Simulation summary

## monoclinic ZrO2(001), 5.3 Å thick layer
LDA results
ionization energy: 7.39 eV

## monoclinic AgBi2S3Br(010) in P21/m, no. 11, 4.0 Å thick layer
PBEsol results
ionization energy: 5.41 eV

## rhombohedral InBP2(11-20) in R3m, no. 160, 5.4 Å thick layer
PBE results
ionization energy: 4.11 eV

## Ba2CaB2O6 in C2/m, (100) surface, 8.4 Å film
HSE06@PBE results
ionization energy: 5.44 eV

## InP, (110) film, about 13 Å thick, with Sb for the outermost P
PBEsol results
ionization energy: 4.33 eV

## rhombohedral MoSeTe in R3m, no. 160, two-dimensional crystal, 2L
PBE+D3(BJ) results
remark: doubtful
ionization energy: 5.36 eV

## tetragonal HfZrO4(110) in I41/a, no. 88, 5.4 Å thick layer
PBE results
ionization energy: 5.31 eV

## cubic Sr2HfSiO6(110) in Fm-3m, no. 225, 5.5 Å thick layer
HSE06@PBE results
ionization energy: 5.89 eV

## monoclinic SiO2(100) in P21, no. 4, 13.0 Å thick layer
r2SCAN results
ionization energy: 7.15 eV
measured: SiO2 (amorphous): ionisation energy 9.4 eV

## GaSb(110), 8.8 Å thick layer
PBE results
ionization energy: 4.53 eV
measured: ionisation energy 4.79 eV (single crystal, (110) face, 1x1 surface)

## CdSe, slab model of the (10-10) surface, approximately 11 Å thick, with Te on the outermost Se sites
HSE03 results
ionization energy: 5.34 eV

## Sn4Mg3CdO8, two-dimensional crystal
WC results
remark: doubtful
ionization energy: 5.17 eV

## TlSe-type TlInS2(100), 7.7 Å thick layer
r2SCAN results
ionization energy: 6.33 eV

## Mo2Se2STe, two-dimensional crystal
PBEsol results
ionization energy: 5.25 eV

## monoclinic ZrSeS2 in Pm, no. 6, two-dimensional crystal, 2L
r2SCAN+rVV10 results
remark: doubtful
ionization energy: 6.00 eV

## rhombohedral In2TeSe in R3m, no. 160, two-dimensional crystal, 3L
PW91 results
remark: doubtful
ionization energy: 4.89 eV

## trigonal GeSi2(11-20) in P-3m1, no. 164, H-passivated thin film, t = 7.8 Å
PBE results
ionization energy: 4.66 eV

## wurtzite ZnTe(11-20), 10.7 Å thick layer
PBEsol results
ionization energy: 5.27 eV
measured: ZnTe (phase not stated): ionisation energy 5.76 eV (photothreshold)

## B1 AgCl(001), 16.3 Å thick layer
r2SCAN results
ionization energy: 5.67 eV
measured: AgCl (Fm-3m): ionisation energy 7.55 eV (UPS)

## tetragonal InAl2PAs2(100) in I-4m2, no. 119, 8.1 Å thick layer
PBEsol results
ionization energy: 5.19 eV

## SnS, sheet
r2SCAN+rVV10 results
ionization energy: 4.66 eV

## rhombohedral BiAsSe2Te in R3m, no. 160, two-dimensional crystal, 3L
PBE+D3(BJ) results
remark: doubtful
ionization energy: 5.45 eV

## rhombohedral NaBiS2(11-20) in R-3m, no. 166, 8.0 Å thick layer
PBEsol results
ionization energy: 4.77 eV

## orthorhombic BN in Fmm2, no. 42, two-dimensional crystal, 1 layer thick
rev-vdW-DF2 results
ionization energy: 5.97 eV

## trigonal InAlAs2(11-20) in P3m1, no. 156, 10.4 Å thick layer
PBEsol results
ionization energy: 5.18 eV

## AlN(10-10), 5.4 Å thick layer
PBEsol results
ionization energy: 5.73 eV
measured: AlN (P63mc): ionisation energy 9.5 eV (air-exposed epitaxial film, unchanged after sputter and anneal, synchrotron ARUPS)

## ferroelectric LiNbO3(11-20), 5.1 Å thick layer
optB86b-vdW results
ionization energy: 6.76 eV

## In2SeS, two-dimensional crystal
HSE03 results
remark: doubtful
ionization energy: 6.61 eV

## BiSbSTe2 in R3m, sheet, 1 layer
HSE06@PBE results
remark: doubtful
ionization energy: 5.30 eV

## monoclinic Ge2SiN4(010) in P21/m, no. 11, 4.6 Å thick layer
HSE06@PBE results
ionization energy: 6.84 eV

## rhombohedral perovskite BiAlO3(11-20), 5.4 Å thick layer
HSE06@PBE results
ionization energy: 5.67 eV

## trigonal GaAl2Sb3(11-20) in P3m1, no. 156, 6.6 Å thick layer
PBE results
ionization energy: 4.79 eV